Simulation summary

optB88-vdW//rev-vdW-DF2 run on elementary step RhF6* → RhF5* + F* on CH3-covered Rh(111) with 6.0 preadsorbed CH3 per nm², supercell area of 1.01 nm² (remark: the same calculation in rev-vdW-DF2 missed its lab check on clean surfaces' barriers; the search may have missed a lower arrangement of the layer; any barrier to entering the layer is left out) finished: transition-state energy relative to the gas-phase reactant = -4.56 eV
optB88-vdW//rev-vdW-DF2 run on elementary step Ir(hfac)(CO)2* → Ir(CF3C(O)CC(CF3)O)(CO)2* + H* on B-precovered Ir(111) (23.0 B/nm²), 1.61 nm² cell, hfac: hexafluoroacetylacetonate (remark: the same calculation in rev-vdW-DF2 missed its lab check on clean surfaces' barriers; the layer has a lower arrangement that the search missed; the surface itself rearranges; the layer rearranges into a higher form than its reference, and a lower one may exist; the search may have missed a lower arrangement of the layer) finished: transition-state energy relative to the gas-phase reactant = -1.64 eV, change in transition-state energy from the clean surface, with both energies relative to the gas = 0.02 eV
rev-vdW-DF2 run on elementary step (CH3)3CNH2* → (CH3)3CNH* + H* on CH2CHCH2-covered Mo(110) with 2.7 preadsorbed CH2CHCH2 per nm², supercell area of 1.12 nm² (remark: this method missed its lab check on clean surfaces' barriers; the barrier may be too high, as the path starts above the reactants' lowest state; any barrier to entering the layer is left out) finished: transition-state energy relative to the gas-phase reactant = -0.03 eV
RPBE//rev-vdW-DF2 run on the reaction Si2H6* → SiH3SiH2* + H* on Si-terminated tetragonal MoSi2(112) precovered with 1.8 C6H6 per nm², 1.65 nm² cell (remark: DFT didn't follow the whole path) finished: transition-state energy relative to the gas-phase reactant = 0.81 eV
RPBE//rev-vdW-DF2 run on elementary step RuCl2(CO)3* → RuCl(CO)3* + Cl* on Cl-covered Ru(0001) with 3.9 preadsorbed Cl atoms per nm², supercell area of 1.02 nm² (remark: any barrier to entering the layer is left out) finished: transition-state energy relative to the gas-phase reactant = -1.33 eV
r²SCAN+rVV10//rev-vdW-DF2 run on reaction SiH2Cl2* → SiH2Cl* + Cl* on Si-terminated PtSi(011) (axes b < a < c) precovered with 6.3 Cl per nm², supercell area of 1.58 nm² (remark: the same calculation in rev-vdW-DF2 missed its lab check on clean surfaces' barriers; the barrier may be too high, as the path starts above the reactants' lowest state; the surface itself rearranges; the layer rearranges into a higher form than its reference, and a lower one may exist) finished: transition-state energy relative to the gas-phase reactant = 2.07 eV
RPBE//rev-vdW-DF2 run on surface reaction Al(CH3CH(CH2)CH3)2(acac)(ads) → Al(CH3CH(CH2)CH3)2(ads) + acac(ads) on Al/Ru-terminated RuAl(110), acac: acetylacetonate (remark: the barrier may be too low, as DFT didn't follow the whole path; DFT didn't follow the whole path) finished: transition-state energy relative to the gas-phase reactant = 1.53 eV
RPBE//rev-vdW-DF2 run on Cl elimination from adsorbed SiCl4 to adsorbed SiCl3 on Si-terminated Mo3Si(110) already carrying 7.4 Cl/nm², supercell area of 1.35 nm² (remark: the layer rearranges into a higher form than its reference, and a lower one may exist) finished: transition-state energy relative to the gas-phase reactant = 3.06 eV
RPBE//rev-vdW-DF2 run on H loss from SiH3Cl* to give SiH2Cl* and H* on the Si-terminated (10-12) facet of TaSi2 already carrying 9.2 Cl adatoms per nm², supercell area of 1.53 nm² (remark: the layer has a lower arrangement that the search missed; the barrier may be too high, as the path starts above the reactants' lowest state; the surface itself rearranges; counts from the reactant's rearranged layer; the top may be too high, as its layer is in a higher form than the reactant's; may include a further rebuilding of the surface; the layer is metastable) finished: transition-state energy relative to the gas-phase reactant = 2.66 eV
RPBE//rev-vdW-DF2 run on SiH2Cl2(ads) → SiHCl2(ads) + H(ads) on acac-precovered (2.6 nm⁻²) Co/Si-terminated CoSi(100), 1.56 nm² cell, acac: acetylacetonate (remark: any barrier to entering the layer is left out) finished: transition-state energy relative to the gas-phase reactant = 1.27 eV
RPBE//rev-vdW-DF2 run on reaction Cu(dmap)2* → Cu(CH3N(CH3)CH2C(CH3)O)(dmap)* + H* on Al-terminated θ-CuAl2(001), dmap: 1-dimethylamino-2-propoxide (remark: the barrier may be too low, as DFT didn't follow the whole path; the barrier may be far too high, as the path may not begin at the reactant's lowest pose) finished: transition-state energy relative to the gas-phase reactant = -1.30 eV
optB88-vdW//rev-vdW-DF2 run on the reaction Ni(acac)2* → Ni(CH3C(O)CHC(CH2)O)(acac)* + H* on Ni/Si-terminated NiSi(111) precovered with 3.9 CH3 per nm², 1.54 nm² cell, acac: acetylacetonate (remark: the same calculation in rev-vdW-DF2 missed its lab check on clean surfaces' barriers; any barrier to entering the layer is left out) finished: transition-state energy relative to the gas-phase reactant = -0.41 eV
optB88-vdW//rev-vdW-DF2 run on surface Al(CH3)2Cl splitting into Al(CH3)Cl and CH3, all adsorbed, on Al/Ni-terminated NiAl(110) precovered with 7.5 Cl per nm², supercell area of 0.94 nm² (remark: the same calculation in rev-vdW-DF2 missed its lab check on clean surfaces' barriers; only an estimate, as no saddle converged) finished: transition-state energy relative to the gas-phase reactant = 0.42 eV, change in transition-state energy from the clean surface, with both energies relative to the gas = 1.34 eV
optB88-vdW//rev-vdW-DF2 run on the reaction HCl* → Cl* + H* on Ni-terminated δ-Ni2Si(100) (axes b < a < c) precovered with 2.9 PF3 per nm², 1.05 nm² cell (remark: the same calculation in rev-vdW-DF2 missed its lab check on clean surfaces' barriers; any barrier to entering the layer is left out) finished: transition-state energy relative to the gas-phase reactant = -0.43 eV